PET-OMat-S (machine-learned potential) predicts that ordered Hf$_{0.5}$Zr$_{2.5}$N$_{4}$ [R$\bar{3}$m] has a polycrystalline shear modulus in the Voigt-Reuss-Hill approximation of 76.80 GPa, a VRH Young's modulus of 203.8 GPa, an ω$_{max}$(Γ) of the simulation cell of 763.2 cm^-1, an E$_{mix}$ (ref. Hf$_{3}$N$_{4}$ and Zr$_{3}$N$_{4}$, both Fd$\bar{3}$m) of -2.928 meV/atom, a Voigt-Reuss-Hill Poisson ratio ν$_{VRH}$ of 0.327 and a polycrystalline P-wave velocity of 6.778 km s⁻¹.
DFT-PBE predicts that the (110) surface of ordered Ge$_{0.875}$Si$_{0.125}$ [C2/m] (slab thickness 13.0 Å, H-passivated) has an E$_{vac}$ − E$_{VBM}$ of 3.97 eV.
DFT-PBEsol predicts that a neutral N vacancy (VN) (next to 4 Al) in Al$_{2}$GaN$_{3}$ [P3m1] (supercell of 24 atoms) has an average nearest-neighbor outward relaxation at the defect site of -0.017 Å and a maximum change in position of a host atom of 0.058 Å.
PBE+D3(BJ) predicts that a two-dimensional crystal of tantalum ditelluride (TaTe$_{2}$) [R$\bar{3}$m] (2L) has a nearest-neighbor distance averaged over all atoms of 2.790 Å, a thickness excluding van der Waals radii of 10.57 Å and a mean layer spacing of 6.861 Å.
PBE0@PBE gives the (010) surface of TaNbO5 [Cm] (3.9 Å film) an electron affinity of 2.96 eV.
DFT-HSE06 gives the (010) surface of Mg2CdHg2S2Te3 [Cm] (6.5 Å film) a theoretical E$_{gap}$ of 2.48 eV.
DFT-PBE gives the (0001) surface of Fe$_{3}$Re [P6$_{3}$/mmc] (10.0 Å thick) (remark: doubtful) a work function φ of 5.11 eV.
DFT-PBE gives the (100) surface of MnP-type iridium monosilicide (8.3 Å thick) a near-Fermi-level density of states (DOS, window half-width ≈ 0.2 eV) of 0.610 states/eV per atom.
PBEsol+D3(BJ) gives the (10$\bar{1}$0) surface of layered hexagonal aluminum nitride [P6$_{3}$/mmc] (17.2 Å thick) (remark: doubtful: it includes the strain energy of another functional's geometry) an E$_{surf}$ of 2.47 J/m2.
PBE+D3(BJ) predicts that a two-dimensional crystal of SSeW [P$\bar{3}$m1] (3L) (remark: doubtful) has an electron affinity of 4.27 eV.
r²SCANh+D4 gives Ga$_{9}$In$_{3}$S$_{9}$Se$_{2}$Te [P31m] (remark: doubtful: it includes the strain energy of another functional's geometry) an E$_{mix}$ (ref. InGa$_{3}$SeS$_{3}$ and InGa$_{3}$TeS$_{3}$, both P3m1) of -3.192 meV/atom.
PET-OMat-S (machine-learned potential) gives As$_{5}$Ga$_{4}$In$_{4}$P$_{2}$Sb [Fmm2] a polycrystalline shear modulus in the Voigt-Reuss-Hill approximation of 30.09 GPa, a VRH Young's modulus of 75.95 GPa, an ω$_{max}$(Γ) of the simulation cell of 308.5 cm^-1 and an E$_{mix}$ (ref. In$_{2}$Ga$_{2}$PAs$_{3}$ and In$_{2}$Ga$_{2}$PSb$_{3}$, both Pmm2) of 5.630 meV/atom.